Simulation summary

Sc3InN4 in C2/m, C2/m order with 46% unlike pairs | PBEsol0 (remark: doubtful: it includes the strain energy of another functional's geometry) | energy measured from that of the C2/m ordering with an unlike-pair fraction of 42%: 7.420 meV/atom
Mg$_{3}$ZnO$_{4}$ in C2/c, monoclinic | RPBE | energy measured from that of the C2/m ordering with an unlike-pair fraction of 42%: 0.042 meV/atom